Simulation summary

Pbam Ca2SnO4(101) on P4mm BaTiO3(110)
functional: r2SCAN+rVV10 with HSE06 band edges
valence offset (film less substrate): 0.146 eV
conduction offset (film less substrate): 1.34 eV